Computed values

compound; space group; case; functional; remark; result
hydroxylated m-ZrO2(-111) slab with 4.5 bridge-bonded OH per nm² of surface; -; "Zr atom (in Br3Zr; bonded to 3 Br, and to 3 O of the surface) of the adsorbed product of the step O-H* + ZrBr4 → O-ZrBr3* + HBr, θ = 0.75 nm⁻²"; r²SCAN on r²SCAN+rVV10 geometries; the product may have lower forms; "ground-state Bader charge of Zr 2.43 e; Zr Bader charge (core-hole state, incl. hole charge) 2.36 e; extra electrons in the adsorbate's Bader volumes with the core hole relative to the ground state (overestimate of charge transfer) 0.53"
excess Zr atom in non-crystalline Ni50Ta50; -; optimized from starting points in the largest free-volume pockets, avg. over sites; r2SCAN; a learned potential made the glass; "net Bader charge on Zr at the saddle point of the lowest-barrier jump 1.26 e; V_B(Zr) at the TS of the lowest-E_a hop 13.8 Å³; on-site magnetic moment of zirconium at the saddle point of the lowest-activation-energy hop 0 Bohr magnetons; Zr nearest-neighbor distance in the transition state of the easiest hop 2.48 angstrom"
excess Zr atom in non-crystalline Hf41Si11N48; -; optimized from starting points in the largest free-volume pockets, avg. over sites; r2SCAN; a learned potential made the glass; "atoms-in-molecules (AIM) charge on Zr in its relaxed site 1.81 e; volume of the Bader basin of Zr at its resting site 12.8 Å³; magnetic moment of Zr at rest 0 Bohr magnetons; equilibrium distance between Zr and the closest atom 2.15 angstrom"
excess Zr atom in non-crystalline InGaZnO4; -; charge state q = +4, lowest-energy site per supercell, averaged over supercells; r2SCAN; a learned potential made the glass; "q_Bader(Zr) 2.69 e; total magnetic moment 0.0 Bohr magnetons"
cubic Y2O3; Ia-3; Zr-Hf pair (Zr_Y–Hf_Y), charge 0, on the Y site with 6 O at 2.25 to 2.33 Å, atom: Zr with 5 O at 2.09 to 2.36 Å, part of the defect; r2SCAN; -; ground-state Bader charge of Zr 1.75 e